Calculated properties

| crystal | symmetry | case | functional | remark | result |
|---|---|---|---|---|---|
| CuAl2 | I4/mcm | off-center Ar on the Cu site | RPBE | not checked against measurements; a host atom left its site as it relaxed | ΔE_f relative to the most stable Ar site (Cu-rich limit set by E_f = 0 for a native defect) 2.40 eV; ΔE_f relative to the most stable Ar site (Al-rich limit set by E_f = 0 for a native defect) 1.26 eV; E_f − E_f,min for Ar sites at mid-range chemical potentials 1.83 eV |
| MoSi2 | I4/mmm | Ar on Si's site | RPBE | not checked against measurements | ΔE_f relative to the most stable Ar site (Mo-rich limit set by E_f = 0 for a native defect) 0.00 eV; ΔE_f relative to the most stable Ar site (Si-rich limit set by E_f = 0 for a native defect) 2.00 eV; E_f − E_f,min for Ar sites at mid-range chemical potentials 0.00 eV |
| CoSi2 | Fm-3m | Ar at the Si position | r2SCAN | not checked against measurements | ΔE_f relative to the most stable Ar site (Co-rich limit set by E_f = 0 for a native defect) 0.24 eV; ΔE_f relative to the most stable Ar site (Si-rich limit set by E_f = 0 for a native defect) 1.65 eV; E_f − E_f,min for Ar sites at mid-range chemical potentials 0.95 eV |